Crystal & Symmetry & System & Theory & Remark & Net moment [μB per atom] \\
\hline
VFeCoRh & Pmmm & - & r2SCAN meta-GGA & doubtful & 0.70 \\
Np2Rh2Sn & P4/mbm & +3% uniaxial strain along [001] & HSE06 hybrid DFT & - & 1.48 \\
BaCrS₂ (barium chromium sulfide) & No. 129 & +3% biaxial strain in the (001) plane, other dimensions held & DFT (PBEsol) & - & 1.00 \\
CrRh₂Te₄ (chromium rhodium telluride) & No. 12 & -1% biaxial strain in the (100) plane & BEEF-vdW & - & 0.45 \\
Mn-Fe-Co-Ni compound MnFeCo₂Ni & No. 42 & -2.4% biaxial strain in the (001) plane & vdW-DF2 & - & 1.28 \\
TiAg & Pm-3m & on the lattice of TiRu & DFT (PBEsol) & doubtful & 0.36 \\
Fe-Pd-Pt-Ni compound FePdPt₂Ni₄ & No. 115 & at 12 GPa & mBEEF & - & 0.91 \\
Rb2TiCl5 & P4/mmm & - & r2SCAN meta-GGA & - & 0.12 \\
Co-Pd-Pt-Ni compound Co₄Pd₅PtNi₂ & No. 1 & P1 order with 25% unlike pairs & HSE06 hybrid DFT & doubtful: the cells may be in different spin or electronic states, so their differences needn't come from the stated change & 1.02 \\
Pb₂IrO₄ (lead iridium oxide) & No. 123 & on the lattice of Ba2IrO4 & r2SCAN meta-GGA & - & 0.00 \\
Pt4Ni3Ga & I4/mmm & - & r2SCAN meta-GGA & - & 0.41 \\
Fe₄Co₃PdB₄ (iron cobalt palladium boride) & No. 38 & +5.4% shear strain between [100] and [010] & BEEF-vdW & - & 0.87 \\
TiFe₆Ge₄Si₂ & No. 191 & +1.5% uniaxial strain along [1-100] & HSE06 hybrid DFT & - & 0.01 \\
Eu₂O₂Se & No. 164 & +1.5% uniaxial strain along [11-20] & DFT (PBEsol) & - & 2.40 \\
CrCo3Sb4 & P-3m1 & spins parallel & DFT (PBEsol) & - & 0.39 \\
Zr-Pt-Co compound ZrPt₅Co₂ & No. 139 & spins alternating (100) planes & r2SCAN meta-GGA & - & 0.00 \\